Computed values

| Compound | System | Functional | Remark | Core-level Y 3d5/2 binding energy (from the vacuum level of the adsorbate-free surface, calibrated to one measured line) [eV] |
|---|---|---|---|---|
| hydroxylated bixbyite Y2O3(111), with 3.1 bridging OH per nm² | surface Y atom (bonded to 5 O, and to 2 O of the adsorbate; 1.4 Å below the adsorbate-free surface's top heavy atom) beside reacted acetylacetone (enol) (split into C5H7O2 (on Y) and H (on O)), coverage 0.52 per nm² | HSE06 ΔSCF on r2SCAN+rVV10 geometries | its lab check passed, but had no case like this; its calibration, in a metal, may not carry over; other products may be lower; less sure for a transition metal in a compound | 160.71 |
| α-cristobalite SiO2(101) surface with 4.9 single silanol groups per nm² | Y atom (in C12H14O3Y; bonded to 9 C, and to 2 O of the surface) of the adsorbed product of the step O-Y(MeCp)2* + O3 → O-Y(MeCp)(MeCpO3)* (earlier: Y(MeCp)3 binds at O-H and loses MeCp as MeCpH), adsorbed at an areal density of 0.61/nm² | r2SCAN ΔSCF on r2SCAN+rVV10 geometries | its lab check passed, but had no case like this; its calibration, in a metal, may not carry over; the product may have lower forms; less sure for a transition metal in a compound | 162.30 |